{"formula": "MgRh2PdB", "sg": "P4/mmm", "case": "neutral B vacancy, 30-atom cell, from the pure elements", "xc": "HSE06", "remark": "doubtful: it includes the strain energy of another functional's geometry", "defect formation energy [eV]": 1.95}
{"formula": "ordered Hg₀.₅Zn₀.₅S₀.₇₅Te₀.₂₅", "sg": "Pm, no. 6", "case": "P dopant on a S site (site 3 of 6), 1 in every 12 substituted", "xc": "r²SCAN", "calculated gap between the highest occupied and lowest unoccupied levels [eV]": 0.000}
{"formula": "ZnHg₂STe₂", "sg": "I4̄m2, no. 119", "case": "(100) surface plane, 4.3 Å thick", "xc": "PBEsol", "electron affinity [eV]": 4.09}
{"formula": "ZrTiC2", "sg": "R-3m", "case": "(11-20) surface, 8.0 Å film", "xc": "LDA", "E_vac − EF [eV]": 4.00}
{"formula": "Al₃GaW₃Ge₂", "sg": "C2, no. 5", "xc": "PBEsol", "formation enthalpy [eV/atom]": -0.12}
{"formula": "InPt₃", "sg": "I4/mmm, no. 139", "case": "(100) surface plane, 6.1 Å thick", "xc": "r²SCAN", "E_vac − EF [eV]": 5.10}
{"formula": "Fe₂ThSi₂", "sg": "I4/mmm, no. 139", "xc": "r²SCAN", "electronic density of states near the Fermi level (within about 0.4 eV) [states/eV per atom]": 0.617}
{"formula": "TaNaO₃", "sg": "Cmcm, no. 63", "case": "neutral Ta-on-Na antisite defect (4-fold site), 40-atom supercell, referenced to the pure elements", "xc": "PBEsol", "defect formation energy [eV]": 4.28}
{"formula": "LuLaO₂Te", "sg": "I4mm, no. 107", "xc": "LDA", "calculated energy gap [eV]": 1.44}
{"formula": "BiMnNa", "sg": "P4/nmm, no. 129", "xc": "PBEsol+DMFT", "highest long-lived on-site d-electron moment in the paramagnetic (PM) phase [μB]": 4.645, "maximum equal-time d-shell moment [μB]": 4.684}
{"formula": "TlNa₂PS₄", "sg": "I4̄2m, no. 121", "case": "(100) surface plane, 3.5 Å thick", "xc": "HSE06", "electron affinity [eV]": 3.44}
{"formula": "ordered Hf₀.₅Zr₀.₅IBrCl", "sg": "C2, no. 5", "xc": "r2SCAN+D3(BJ)", "remark": "doubtful: a reported test of magnetic order or of stability may not show what is said of it", "calculated energy gap [eV]": 0.00}
{"formula": "Al₃Ga₄P₇", "sg": "I4̄m2, no. 119", "xc": "LDA", "remark": "doubtful: it includes the strain energy of another functional's geometry", "formation enthalpy [eV/atom]": -0.49}
{"formula": "Pb2SiGeO6", "sg": "Fm-3m", "xc": "MACE-MPA-0 (machine-learned potential)", "shear modulus (VRH average) [GPa]": 79.40, "E_VRH [GPa]": 205.7, "maximum zone-centre vibrational frequency of the computational cell [1/cm]": 672.2, "enthalpy of mixing ΔH_mix from the Pm3̄m end members PbSiO₃ and PbGeO₃ [meV atom⁻¹]": -5.454, "Poisson's ratio (Voigt–Reuss–Hill average)": 0.295, "speed of sound (longitudinal, polycrystalline) [km s⁻¹]": 5.543}
{"formula": "Mo₂Ge₃", "sg": "C2/m, no. 12", "xc": "PBEsol", "formation enthalpy [eV/atom]": 0.01}
{"formula": "ordered K₀.₂₅Li₀.₇₅TaO₃", "sg": "Im3̄, no. 204", "case": "Ge dopant on a Ta site, 1 in every 8 substituted", "xc": "PBEsol", "total spin moment per cell [μB]": 0.999, "largest on-site spin moment [μB]": 0.095}
{"formula": "ordered WGe₀.₅Si₁.₅", "sg": "Immm, no. 71", "case": "(010) surface plane, 11.9 Å thick", "xc": "r²SCAN", "surface energy per unit area [J/m2]": 2.30}
{"formula": "Ni₅Pt₃", "sg": "P4/mmm, no. 123", "case": "(110) surface plane, 9.4 Å thick", "xc": "HSE06", "remark": "doubtful", "E_vac − EF [eV]": 4.63}
{"formula": "TiCoAl", "sg": "I4mm", "xc": "LDA", "electronic density of states near the Fermi level (within about 0.2 eV) [states/eV per atom]": 0.966, "average vF [10⁵ m/s]": 2.296}
{"formula": "ReW₃Se₈", "sg": "Pmm2, no. 25", "xc": "GFN1-xTB (tight binding)", "remark": "doubtful: it relaxed to a cell whose proportions differ from the given one's by over 8%", "electronic density of states near the Fermi level (within about 0.4 eV) [states/eV per atom]": 0.232}
{"formula": "Al₇Ag", "sg": "Fm3̄m, no. 225", "case": "Zn dopant on an Al site (next to 2 Ag and 10 Al), 1 in every 28 substituted", "xc": "HSE06", "substitutional energy [eV]": 0.13}
{"formula": "BiIn₂IrO₈", "sg": "Cmmm, no. 65", "xc": "r2SCAN+rVV10", "remark": "not the ground state", "largest on-site spin moment [μB]": 0.934}
{"formula": "Au₃AgPd₄V₄", "sg": "C2, no. 5", "xc": "r²SCAN", "calculated energy gap [eV]": 0.00}
{"formula": "alpha-ZrI2", "sg": "P21/m", "case": "sheet, 4 layers", "xc": "HSE12", "electron affinity [eV]": 3.55}
{"formula": "Rb₂HOBr", "sg": "P2₁/m, no. 11", "case": "(010) surface plane, 11.0 Å thick", "xc": "HLE17", "electron affinity [eV]": 1.51}
{"formula": "ordered Ba₀.₇₅Ca₀.₂₅S", "sg": "Cmmm, no. 65", "xc": "LDA", "remark": "doubtful: it includes the strain energy of another functional's geometry", "formation enthalpy [eV/atom]": -2.19}
{"formula": "Zn₄Pd₂Y", "sg": "P4₂/mnm, no. 136", "xc": "PBEsol", "electronic density of states near the Fermi level (within about 0.4 eV) [states/eV per atom]": 0.370}
{"formula": "Sr3RhN3", "sg": "P63/m", "case": "Ga substituting for Rh, 1 in 4", "xc": "LDA", "remark": "doubtful: it includes the strain energy of another functional's geometry", "substitutional energy [eV]": -0.97}
{"formula": "La2AuSb4", "sg": "P-4m2", "xc": "MVS", "electronic density of states near the Fermi level (within about 0.4 eV) [states/eV per atom]": 0.387}
{"formula": "NiAgRb₂F₆", "sg": "Fm3̄m, no. 225", "case": "(110) surface plane, 5.9 Å thick", "xc": "PBEsol", "largest on-site spin moment [μB]": 0.787}
{"formula": "BaLi₂SiSTeSe₂", "sg": "Cm, no. 8", "xc": "HSE12s", "me* [m_e]": 0.39}
{"formula": "MgLi₂I₄", "sg": "Cmmm, no. 65", "case": "Te dopant on an I site (5-fold site), 1 in every 16 substituted", "xc": "HSE06", "lattice parameter a [Å]": 8.721, "length of lattice vector b [Å]": 12.00, "lattice parameter c [Å]": 4.150, "average distance from the impurity site to the 5 nearest atoms [Å]": 3.009, "change in average atomic volume [%]": 0.551}